Computed values

PbNi2F6 (P-31m)
functional: r2SCAN+U
largest spin moment within a sphere: 1.75 μB